Calculated properties

With r²SCAN, we obtain for CaLaCu (P21/m, monoclinic) a density of 4.24 g cm⁻³, a formation energy ΔEcp relative to the most competing phases of 58 meV atom⁻¹, an atomization energy per atom of 3.35 eV/atom and a density of states at the Fermi level of 0.79 per eV per atom.

Calculations on Sr3La2Sn3 (Cmcm, orthorhombic) with r²SCAN yield a density of 5.02 g cm⁻³, an atomization energy per atom of 3.66 eV/atom and a density of states at the Fermi level of 0.08 per eV per atom.

With r²SCAN, we obtain for YU2S2 (R-3m, rhombohedral) a density of 10.29 g cm⁻³, an atomization energy per atom of 5.73 eV/atom and a density of states at the Fermi level of 0.835 per eV per atom.

With r²SCAN, we obtain for In3GaS4 (P21/m, monoclinic) a density of 4.65 g cm⁻³, a formation energy ΔEcp relative to the most competing phases of 28 meV atom⁻¹ and an atomization energy per atom of 3.43 eV/atom.

With r2SCAN+rVV10, we obtain for TaBr4F (I4/m) a density of 5.12 g cm⁻³ and an atomization energy per atom of 4.03 eV/atom.

Calculations on Na3Sc2F9 (R32) with r²SCAN yield a density of 2.16 g cm⁻³, a formation energy ΔEcp relative to the most competing phases of 110 meV atom⁻¹ and an atomization energy per atom of 5.00 eV/atom.

With r²SCAN, we obtain for Sc3Pd2Au7 (P4/mmm, tetragonal) (NM calculation) a density of 13.55 g cm⁻³, an atomization energy per atom of 4.28 eV/atom and a density of states at the Fermi level of 0.629 per eV per atom.

With r2SCAN+rVV10, we obtain for LuAgSe2 (P212121) a density of 7.80 g cm⁻³, a formation energy ΔEcp relative to the most competing phases of 7 meV atom⁻¹ and an atomization energy per atom of 4.64 eV/atom. When it is measured, the density is 7.64 g/cm³ (orthorhombic, AgErSe2 type, X-ray density).

Calculations on La3Al (Pnma, orthorhombic) with PBE yield a density of 5.79 g cm⁻³, a formation energy ΔEcp relative to the most competing phases of 78 meV atom⁻¹, an atomization energy per atom of 4.16 eV/atom and a density of states at the Fermi level of 1.24 per eV per atom. As measured, La3Al (hexagonal, P63/mmc) has a density of 5.971 g/cm³ (X-ray density).

With r2SCAN+U, we obtain for V2O3F (Pc, monoclinic) a density of 4.53 g cm⁻³ and a formation energy ΔEcp relative to the most competing phases of 28 meV atom⁻¹. As measured, V2O3F (rutile, P42/mnm) has a density of 4.57 g/cm³ (X-ray density, X-ray cell).

With r²SCAN, we obtain for Ca2Bi5 (P4/mbm, tetragonal) a density of 8.34 g cm⁻³, a formation energy ΔEcp relative to the most competing phases of 111 meV atom⁻¹, an atomization energy per atom of 2.65 eV/atom and a density of states at the Fermi level of 0.45 per eV per atom.

Calculations on Ba(OH)F·H2O (Pmc21, orthorhombic) with r2SCAN+rVV10 yield a density of 4.20 g cm⁻³, a formation energy ΔEcp relative to the most competing phases of 21 meV atom⁻¹ and an atomization energy per atom of 4.33 eV/atom.